DFT (PBEsol) predicts that a neutral Ga interstitial in Ga2S2Te (I41md) (30-atom cell, from the pure elements) has a formation energy of 1.8 eV.
DFT (PBEsol) predicts that neutral antisite gallium on the aluminum sublattice (Ga_{Al}) (next to 2 P and 2 Sb) in Al2Ga2PSb3 (Amm2) (32-atom cell, chemical potentials of the pure elements) has a formation energy of 0.2 eV.
DFT (PBE) gives a neutral silver-site vacancy (V_{Ag}) in rock-salt AgCl (Fm-3m) (32-site supercell, μ_Cl at the Cl-rich limit) a formation energy of -0.5 eV.
PET-OMAD-S (machine-learned potential) predicts that a neutral lanthanum-site vacancy (V_{La}) (site 1 of 3) in LaY (R3m) (24-site supercell, μ_Y at the Y-rich limit) has a formation energy of 0.9 eV.
WC gives neutral antisite aluminum on the copper sublattice (Al_{Cu}) (site 2 of 2) in Cu3Al (P4/mmm) (32-site supercell, μ_Al at the Al-rich limit) (remark: doubtful: it includes the strain energy of another functional's geometry) a formation energy of -0.3 eV.
DFT (PBE) gives a neutral hydrogen interstitial defect (H_{i}) in MgCdZnO3 (Cm) (36-atom cell, chemical potentials of the pure elements) (remark: doubtful: it includes the strain energy of another functional's geometry) a formation energy of 0.9 eV.
PBE+D3 gives a neutral F vacancy in perovskite KMgF3 (Pm-3m) (40-atom cell, from the pure elements) (remark: doubtful: it includes the strain energy of another functional's geometry) a formation energy of 7.5 eV.
MACE-MPA-0 (machine-learned potential) predicts that a neutral Cu vacancy in AgCuS (Cmcm) (24-atom cell, from the pure elements) has a formation energy of 0.4 eV.
SevenNet-0 (machine-learned potential) predicts that a neutral Ta vacancy in TaSiC2 (R3m) (28-atom cell, from the pure elements) has a formation energy of 4.8 eV.
RPBE+D3 gives a neutral Ga vacancy (site 3 of 3) in InGa3P4 (R3m) (32-atom cell, from the pure elements) (remark: doubtful: it includes the strain energy of another functional's geometry) a formation energy of 4.1 eV.
r2SCAN meta-GGA predicts that a neutral Ga interstitial in Pt2Ga3 (P-3m1) (30-atom cell, Pt-rich) has a formation energy of 2.9 eV.
r2SCAN meta-GGA gives a neutral arsenic-site vacancy (V_{As}) in MnAs2O6 (P-31m) (27-atom cell, chemical potentials of the pure elements) (remark: doubtful: it includes the strain energy of another functional's geometry) a formation energy of 7.6 eV.
RPBE gives a neutral barium-site vacancy (V_{Ba}) (site 2 of 2) in Ba3ZrTi2O9 (Cmm2) (30-atom cell, chemical potentials of the pure elements) (remark: doubtful: it includes the strain energy of another functional's geometry) a formation energy of 7.6 eV.
DFT (PBE) gives a neutral carbon interstitial defect (C_{i}) in W2MoN3 (P-6m2) (24-atom cell, chemical potentials of the pure elements) (remark: doubtful: it includes the strain energy of another functional's geometry) a formation energy of 4.3 eV.
vdW-DF-C09 gives a neutral hydrogen interstitial defect (H_{i}) in ZnSiN2 (R3m) (28-atom cell, chemical potentials of the pure elements) (remark: doubtful: it includes the strain energy of another functional's geometry) a formation energy of 1.4 eV.
r²SCAN+D3(BJ)-ATM gives a neutral selenium-site vacancy (V_{Se}) (next to 1 Ga and 2 In) in a sheet of InGaSe2 (48-atom cell, chemical potentials of the pure elements) (remark: doubtful: it includes the strain energy of another functional's geometry) a formation energy of 2.0 eV.